DFT results

According to r2SCAN+D3(BJ), a La atom occupying a Ba lattice site in barium oxide (space group P4₂/mnm) (1 in 16) (remark: doubtful) has a net spin moment of the cell of 0.250 μB and a largest spin moment on one atom of 0.006 μB. According to BLYP, neutral interstitial Hf in Hf₃Zr₃NbN₈ (space group R-3m) (30-atom cell) has a density of states within about 0.4 eV of the Fermi level of 0.293 states/eV per atom. At the LDA level, a neutral vacant In site (site 1 of 2) in Ni₆In₂SnSb (space group Pmm2) (30-atom cell) shows a density of states within about 0.4 eV of the Fermi level of 0.707 states/eV per atom. According to PBEsol+DMFT, a neutral vacant O site (4-fold site) in BaTi₄O₆ (space group P4/mmm) (33-atom cell) has a largest lasting moment of a d shell in the paramagnet of 0.316 μB and a largest instantaneous moment of a d shell of 1.519 μB. At the r2SCAN+SOC level, MgScRhPd(110) surface (space group F-43m) (8.9 Å film) (remark: doubtful) shows a density of states within about 0.2 eV of the Fermi level of 0.455 states/eV per atom. At the LDA level, MgZnCdS2Se (space group Cc) (remark: doubtful: it includes the strain energy of another functional's geometry) shows an energy of mixing from Mg2CdS2Se and Zn2CdS2Se in the Cmc21 structure of 4.001 meV/atom. At the r²SCAN level, Mo₂Rh₂Pt₅ (space group C2/m) shows a volume of 14.9 Å³ per atom. At the rev-vdW-DF2 level, PtAu₄Ag (space group Cmc2₁) shows a density of states within about 0.4 eV of the Fermi level of 0.363 states/eV per atom. At the HSE level, Ba3AlO (space group Pm-3m) shows a density of states within about 0.4 eV of the Fermi level of 0.720 states/eV per atom, a shear modulus (Hill average) of 14.81 GPa, a Young's modulus (Hill average) of 38.79 GPa, an elastic constant C11 of 48.53 GPa, an elastic constant C12 of 26.65 GPa and an elastic constant C44 of 18.15 GPa. According to HSE, ordered Ba₀.₈Sr₀.₂Au(110) surface (space group P4/mmm) (5.5 Å film) has a work function of 2.15 eV. According to r²SCAN, Hf₃TaNb₂C₆(010) surface (space group C2/m) (9.6 Å film) has a work function of 3.56 eV. According to rev-vdW-DF2, ordered GaTe₀.₅Se₀.₅ (space group P-6m2) has a lattice constant a of 3.961 Å. At the LDA level, ZrWS₃Se (space group Pm) shows a density of states within about 0.4 eV of the Fermi level of 0.530 states/eV per atom. At the r²SCAN level, a Mn atom occupying a Si lattice site (site 2 of 3) in ordered Ge₀.₈₁₂₅Si₀.₁₈₇₅ (space group Cm) (1 in 12) (remark: doubtful: the moment doesn't fit the electron count, so bands are partly filled on this k-mesh) shows a net spin moment of the cell of 3.214 μB and a largest spin moment on one atom of 3.716 μB. According to GGA-PBEsol, a Cd atom occupying a vanadium lattice site in scheelite-type yttrium orthovanadate (1 in 4) has a net spin moment of the cell of 3 μB and a largest spin moment on one atom of 0.486 μB. At the r²SCAN level, a Sr atom occupying a Nb lattice site in monoclinic indium niobate (1 in 4) shows a net spin moment of the cell of 3 μB and a largest spin moment on one atom of 0.669 μB. According to LDA, MoGe5N8 (space group Pmna) (far pair) (remark: doubtful: the moment doesn't fit the electron count, so bands are partly filled on this k-mesh) has a net spin moment of the cell of 1.438 μB and a largest spin moment on one atom of 0.550 μB. According to HSE, MoCuAl₄(101) surface (space group P4/mmm) (10.1 Å film) has a density of states within about 0.2 eV of the Fermi level of 0.472 states/eV per atom. At the HSE level, an Ag atom occupying a Hg lattice site in ordered Mg₀.₅Hg₀.₅Se (space group P2₁/m) (1 in 8) shows a calculated widest gap near the Fermi level of 0.799 eV and a calculated gap between filled and empty levels of 0.000 eV. At the LDA level, the (100) surface of In2GaTe3 (space group C2/m) (12.8 Å film) shows a work function of 4.57 eV. According to AM05, YNiP (space group P63/mmc) has a density of states within about 0.4 eV of the Fermi level of 0.489 states/eV per atom. According to GGA-PBEsol, a Bi atom occupying a Sn lattice site (next to 3 Ge and 1 Si) in ordered Si₀.₅Ge₀.₂₅Sn₀.₂₅ (space group P3m1) (1 in 12) (remark: doubtful) has a substitution energy of 0.85 eV. According to GGA-PBEsol, K₂TlVSe₄ (space group I-42m) has an elastic constant C11 of 37.60 GPa, an elastic constant C12 of 7.95 GPa, an elastic constant C13 of 7.82 GPa, an elastic constant C33 of 59.07 GPa and an elastic constant C44 of 0.16 GPa. According to sX-LDA, CuIrGeS₄ (space group Imma) has a calculated widest gap near the Fermi level of 1.150 eV and a calculated gap between filled and empty levels of 1.150 eV.